First-principles data

Q: What does DFT (PBE) give for tetragonal Mn4LaPrSi4 (space group P4/mmm)?
A: The lattice parameter a is 3.996 Å and the cell length c is 10.59 Å.

Task: estimate the DFT (PBEsol) result for monoclinic SnSi5 (space group P2_1/m) (+2% biaxial strain in (001), no Poisson relaxation) (remark: doubtful: the gap is so narrow that the bands may be inverted).
Answer: m_e* 0.32 mₑ